CHCO/Ir(100) adsorption system
functional: RPBE//rev-vdW-DF2
remark: the same calculation in rev-vdW-DF2 missed its lab check
ΔE_f (vs. CH4(g), H2O(g), H2(g)): 2.81 eV

SiH3 adsorption on NiSi(111) terminated by both Ni and Si, bearing 1.9 preadsorbed ethylcyclopentadienyl ligands per nm², slab area 1.54 × 10⁻¹⁴ cm² per cell
functional: optB88-vdW//rev-vdW-DF2
remark: the same calculation in rev-vdW-DF2 missed its lab check on clean surfaces
formation energy ΔE_f with respect to gaseous SiH4 and H2: -0.92 eV

three-step thermal ALD of Ru on Ru(10-11) using Ru(EtCp)(DMPD), then O2, then H2, doses: 10 Pa for 2 s then 100 Pa for 10 s then 100 Pa for 10 s, with 5 s purges, dmpd: 2,4-dimethylpentadienyl
functional: a mean-field microkinetic model on optB88-vdW//rev-vdW-DF2 (worse than guessing on published processes)
remark: this model missed its lab check; the model has no sink for the precursor's carbon, so any that stays limits growth; no sign that the precursor is stable; saturation is unsure, as dense layers rebuild the surface
upper bound of the ALD temperature window, 50–400 °C scan: 400 °C

pristine Pt(111), ordered monolayer of the phosphonic acid C11H26NO3P (R-PO(OH)2 → RPO3H* + ½ H2, R = 11-aminoundecyl)
functional: optB88-vdW on rev-vdW-DF2 geometries
remark: not checked against measurements; a small difference, which magnifies errors
differential reaction energy per molecule from 3.75 to 4.28 molecules/nm² (negative = favorable): -1.7 eV

4H-SiC (space group P63mc), Cl on C's site next to Sc on Si's site, 4H polytype, charge +2, on the C site with 4 Si at 1.89 Å and the Si site with 4 C at 1.88 to 1.89 Å, atom: C with 3 Si at 1.82 to 1.86 Å and 1 Sc at 2.06 Å, 2.1 Å from the defect
functional: HSE06 ΔSCF on r2SCAN geometries
remark: such values missed their lab check
carbon 1s core-electron binding energy minus its value at the same site in the defect-free lattice: -0.37 eV
C 1s XPS chemical shift vs. the mean of all carbon sites in the defect-free crystal: -0.40 eV

vacancy-compensated, anion-doped Pca2₁ Hf0.5Zr0.5O2 with N on 3.12% of anion sites and 1.56% of O sites empty, (111) film, 0% biaxial strain, one Hf16Zr16O61N2 SQS
functional: DFT-LDA
remark: not checked against measurements
a-axis lattice constant: 5.202 angstrom
b-axis lattice constant: 5.000 angstrom
lattice parameter c: 5.032 angstrom

RuCp adsorbed on Al/Ru-terminated RuAl(110)
functional: rev-vdW-DF2
sum of net atomic Bader charges over the adsorbate: -0.38 e
work function shift on adsorption at 1 adsorbate per 1.01 nm²: -0.70 eV
maximum harmonic vibrational wavenumber of the adsorbate: 3159 cm⁻¹

In-Ga-O in the amorphous phase (In:Ga at. ratio 1:1), O atom (bonded to 1 In and 3 Ga; to 1 In and 2 Ga without the defect; 2.96 Å from the defect) at interstitial H (charge -1; as H on metal; nearest metals In at 1.8 Å, In at 2.1 Å, Ga at 2.7 Å, In at 3.2 Å and Ga at 3.4 Å)
functional: r2SCAN meta-GGA
remark: such values missed their lab check; a learned potential made the glass; usually not the lowest form at this charge; includes a lasting rearrangement of the glass
¹⁷O quadrupole coupling constant (C_Q): 1.58 MHz
asymmetry η_Q of the quadrupole coupling tensor: 0.29